According to DFT (r2SCAN), wurtzite AlN with Ca on 16.7% of the cation sites and Hf on 16.7% of the cation sites ((0001) film at +1% biaxial strain, one quasi-random Al32Ca8Hf8N48 cell, uniform polarization reversal through the layered hexagonal structure) (remark: not checked against measurements) has a ΔE_sw (switching barrier) of 262.1 meV per formula unit, an E_reversed − E_initial (dopants fixed in place) of -14.6 meV per formula unit and a ½ΔP on switching, c-axis component of 106.8 μC cm⁻².
At the DFT (LDA) level, oxygen-doped wurtzite Al0.75Sc0.25N (6.25% of the anion sites) with 2.08% compensating cation vacancies ((0001) film, 0% biaxial strain, Al35Sc12N45O3 SQS cell, homogeneous polarization switching via the h-BN-like structure) (remark: not checked against measurements) shows a ΔE_sw (switching barrier) of 239.1 meV per formula unit and an E_reversed − E_initial (dopants fixed in place) of 9.3 meV per formula unit.
At the r2SCAN+rVV10 level, polar orthorhombic HfO2 (space group Pca2_1) with 3.12% of the cations replaced by Si and 3.12% by Ti (zero pressure, single Hf30SiTiO64 SQS realization, uniform (no nucleation or domain walls) switching through the tetragonal phase) (remark: not checked against measurements; the tetragonal structure is distorted) shows a ΔE_sw (switching barrier) of 49.1 meV per formula unit, an E_reversed − E_initial (dopants fixed in place) of 4.4 meV per formula unit and a ½ΔP on switching, c-axis component of 49.5 μC cm⁻².
According to DFT (LDA), polar orthorhombic Hf0.75Zr0.25O2 (space group 29) with a cation-site Ti fraction of 6.25% (cell relaxed to zero stress, single Hf23Zr7Ti2O64 SQS, lowest-energy polarization inversion path found with no imposed uniformity, 32 f.u.) (remark: not checked against measurements) has a ΔE_sw (switching barrier) of 54.9 meV per formula unit.
At the DFT (LDA) level, lanthanum-doped HfO2 in the polar Pca2_1 phase, La on 12.5% of cation sites with compensating V_O on 3.12% of O sites ((001) thin film, in-plane biaxial strain 0%, one Hf28La4O62 quasirandom supercell, homogeneous ferroelectric switching along the Pbcm path in which O²⁻ penetrates the cation planes) (remark: not checked against measurements; includes an atom's hop to another site) shows a ΔE_sw (switching barrier) of 187.3 meV per formula unit, an E_reversed − E_initial (dopants fixed in place) of 55.5 meV per formula unit and a ½ΔP on switching, c-axis component of 75.2 μC cm⁻².
At the DFT (LDA) level, polar orthorhombic (Pca21) ZrO2 with C on 1.56% of the anion sites and compensating vacancies on 1.56% of the O sites (Zr32CO62 cell at zero stress, coherent polarization reversal via the tetragonal structure) (remark: not checked against measurements) shows a ΔE_sw (switching barrier) of 13.4 meV per formula unit, an E_reversed − E_initial (dopants fixed in place) of -0.1 meV per formula unit and a ½ΔP on switching, c-axis component of 48.4 μC cm⁻².
According to DFT (r2SCAN), wurtzite Al0.67Sc0.33N with Ca on 2.08% of the cation sites and Ti on 2.08% of the cation sites (stress-free, one quasi-random Al30Sc16TiCaN48 cell, uniform polarization reversal through the layered hexagonal structure) (remark: not checked against measurements) has a ΔE_sw (switching barrier) of 85.1 meV per formula unit, an E_reversed − E_initial (dopants fixed in place) of 9.3 meV per formula unit and a ½ΔP on switching, c-axis component of 108.8 μC cm⁻².
At the r2SCAN+rVV10 level, polar orthorhombic Hf0.5Zr0.5O2 (space group 29) with a cation-site Ti fraction of 12.5% ((001) epitaxial film, biaxial strain of -2%, alloy modelled by one Hf14Zr14Ti4O64 SQS, spatially uniform switching via a tetragonal structure) (remark: not checked against measurements) shows a ΔE_sw (switching barrier) of 74.6 meV per formula unit, an E_reversed − E_initial (dopants fixed in place) of 2.8 meV per formula unit and a ½ΔP on switching, c-axis component of 62.7 μC cm⁻².